DFT (r2SCAN) predicts that Rh2Ge (space group Pnma) has a partial DOS of Rh 4d states at EF per eV and Rh atom of 1.07, a partial DOS of Ge 4s states at EF per eV and Ge atom of 0.030 and a partial DOS of Ge 4p states at EF per eV and Ge atom of 0.15.
DFT (r2SCAN) predicts that SrRu2O8 (space group #15) has an average Sr Bader charge of 1.74 e, an average Ru Bader charge of 2.30 e and an average O Bader charge of -0.79 e.
DFT (r2SCAN) predicts that La2Ni4AgP3 (space group P-4m2) has a principal component of the electric field gradient at the lanthanum site of 2.62 ×10²¹ V/m², a La-site field-gradient asymmetry parameter of 0.57, a La quadrupolar coupling constant CQ (absolute value) of 13.1 MHz, a highest NQR transition frequency for La of 2.70 MHz, a principal component of the electric field gradient at the silver site of 7.36 ×10²¹ V/m² and an Ag-site field-gradient asymmetry parameter of 0.00.
DFT (r2SCAN) gives BaRh3Sn2 (space group #191) an elastic constant C11 of 170 GPa, an elastic constant C12 of 51.4 GPa, an elastic constant C13 of 94.6 GPa, an elastic constant C33 of 244 GPa and an elastic constant C44 of 68.0 GPa.
DFT (r2SCAN) gives La2AgAl2 (space group #12) a hyperbolic bandwidth of 0.00 eV and an avg. Im ε_inter for λ from 800 to 2500 nm of 38.
r2SCAN+rVV10 predicts that C24H40N2O4 (space group #2) has an elastic constant C44 of 5.3 GPa, an elastic constant C55 of 2.8 GPa, an elastic constant C66 of 6.3 GPa, an elastic constant C14 of 2.1 GPa, an elastic constant C15 of -0.1 GPa and an elastic constant C16 of 2.8 GPa.
DFT (r2SCAN) gives SrRuGe3 (space group I4mm) a reflectance at 450 nm of 42 %, a reflectance at 550 nm of 57 %, a reflectance at 633 nm of 62 % and a reflectance at 650 nm of 63 %.
DFT (r2SCAN) predicts that SrCu2S2 (space group #139) has an electron effective mass in the ab plane of 0.28 m₀ and an electron m* (∥ c) of 2.7 m₀.
r2SCAN+U+rVV10 predicts that CsCuCl3 (space group P6122) has a ΔEf of -1.43 eV per atom.
r2SCAN+rVV10 predicts that La8SbAs3Te4 (space group #166) has a lightness (L*) of 60, a color coordinate a* of -4, a colour coordinate b* of -2 and a metric chroma C*ab of 5.
DFT (r2SCAN) predicts that ordered CuIn1.5Ga4.5 (space group #71) has an occupation n_4s per Ga atom of 1.2, an EF-referenced center of mass of the occupied Ga 4s partial DOS of -6.04 eV, an occupation n_4p per Ga atom of 2.1 and an EF-referenced center of mass of the occupied Ga 4p partial DOS of -3.99 eV.
DFT (r2SCAN) gives CePaS4 (space group #141) a basal-plane hole effective mass of 13 m₀ and a hole eff. mass (c direction) of 42 m₀.